single Mo atom on defective monolayer h-BN (free-standing, single B vacancy) was studied in HSE06+rVV10 on r2SCAN+rVV10 geometries (remark: not checked against measurements; leaving the opening costs more), where its through-plane migration barrier across the sheet from the landing site equals 2.19 eV.
one W atom on a free-standing h-BN monolayer with a four-atom vacancy (one B atom plus its three nearest neighbors removed) was studied in r2SCAN+rVV10 (remark: not checked against measurements; the atom falls into the opening, which then holds it; leaving the opening costs more), where its through-plane migration barrier across the sheet from the landing site equals 0.00 eV.
Within RPBE on r2SCAN+rVV10 geometries, Na adatom on free-standing 1H-MoS2 monolayer with a MoS_3 vacancy cut from the upper face, one Mo removed with three of its S neighbours (remark: not checked against measurements) is found to have a penetration barrier from above, relative to the landing site of 1.72 eV and an out-of-plane diffusion barrier across the sheet from the bottom side, from the landing site of 1.73 eV.
Within rev-vdW-DF2 on r2SCAN+rVV10 geometries, one Mo atom on free-standing monolayer 1T-HfS2 with two S vacancies, one in each face and as close as they can be (remark: not checked against measurements; assumes that the spin changes freely) is found to have a through-plane migration barrier across the sheet from the landing site of 1.41 eV.
Within HSE06+rVV10 on r2SCAN+rVV10 geometries, Cu adatom on a free-standing 1H-MoS2 monolayer with two neighbouring V_S2 column vacancies, top and bottom S missing in each (remark: not checked against measurements; leaving the opening costs more) is found to have a through-plane migration barrier across the sheet from the landing site of 1.57 eV.
Within HSE06+rVV10 on r2SCAN+rVV10 geometries, lone lithium atom on a free-standing one-layer 1T-PtSe2 membrane with one missing Se atom in the top face (remark: not checked against measurements) is found to have a penetration barrier from above, relative to the landing site of 1.15 eV and an out-of-plane diffusion barrier across the sheet from the bottom side, from the landing site of 1.02 eV.
Mo adatom on a free-standing 1T-TiS2 monolayer with a nearest-neighbour S divacancy across the layer, one vacancy in the top and one in the bottom face was studied in RPBE on r2SCAN+rVV10 geometries (remark: not checked against measurements; the empty opening is metastable; a trap on the path costs more to leave; assumes that the spin changes freely), where its through-plane migration barrier across the sheet from the landing site equals 1.33 eV.
Within r2SCAN+rVV10, a single W adatom on freestanding graphene with a divacancy passivated by 4 H atoms, one per edge atom (remark: not checked against measurements; a trap on the path costs more to leave; assumes that the spin changes freely) is found to have a through-plane migration barrier across the sheet from the landing site of 0.91 eV.
one Pd atom on free-standing graphene with a six-atom hole (one ring) whose 6 rim atoms are replaced by O was studied in rev-vdW-DF2 on r2SCAN+rVV10 geometries (remark: not checked against measurements), where its through-plane migration barrier across the sheet from the landing site equals 1.10 eV.
Ti adatom on a free-standing 1H-WS2 monolayer with two neighbouring V_S2 column vacancies, top and bottom S missing in each was studied in RPBE on r2SCAN+rVV10 geometries (remark: not checked against measurements; assumes that the spin changes freely; leaving the opening costs more), where its through-plane migration barrier across the sheet from the landing site equals 3.05 eV.
one Ag atom on free-standing pristine graphene sheet under 6% biaxial tension was studied in RPBE on r2SCAN+rVV10 geometries (remark: not checked against measurements), where its through-plane migration barrier across the sheet from the landing site equals 9.08 eV.
Within rev-vdW-DF2 on r2SCAN+rVV10 geometries, one Al atom on free-standing pristine monolayer 1H-MoTe2 (remark: not checked against measurements; a trap on the path costs more to leave) is found to have a through-plane migration barrier across the sheet from the landing site of 1.60 eV.